Calculated properties

Zr₃Pd₄Ge₂Si₂ (space group Immm, No. 71) / r2SCAN / states at the Fermi level: 0.15 per eV per atom
La₂FeC₂ (space group C2/m, No. 12) / r2SCAN / states at the Fermi level: 0.35 per eV per atom
VFe14Co (space group Cmmm) / r2SCAN / states at the Fermi level: 0.55 per eV per atom
Sc₆Ni₅Ru (space group Cmmm, No. 65) / r2SCAN / states at the Fermi level: 0.63 per eV per atom